{"compound": "CrAlSe3", "space_group": "Cmc21, No. 36", "method": "MS-B86bl", "remark": "doubtful: it includes the strain energy of another functional's geometry", "formation energy [eV/atom]": -0.74}
{"compound": "Mg2RuGa3", "space_group": "R-3m, No. 166", "system": "zinc-on-gallium substitution (ZnGa), 1 in 12", "method": "DFT (r2SCAN)", "substitution energy [eV]": -0.04}
{"compound": "W3S5Te", "space_group": "Cm, No. 8", "method": "HSE06+D3(BJ)", "theoretical band gap [eV]": 1.49}
{"compound": "VSe2", "space_group": "P-6m2", "system": "sheet, 4 layers", "method": "r2SCAN+rVV10", "largest spin moment on one atom [μB]": 1.121}